{"formula": "monoclinic HfO2", "sg": "P21/c", "case": "Sn on Hf's site next to W on Hf's site, charge +1, spin 1/2, about C1 symmetry, nucleus: O with 1 W at 1.93 Å and 2 Hf at 2.17 Å, 1.93 Å from the atom with the most spin", "xc": "HSE06", "principal component of A(¹⁷O) with the smallest absolute value [MHz]": 7.16, "¹⁷O A-tensor eigenvalue of intermediate magnitude [MHz]": -8.69, "¹⁷O A-tensor eigenvalue of largest magnitude [MHz]": 12.1, "A_iso^core(¹⁷O) [MHz]": 1.17}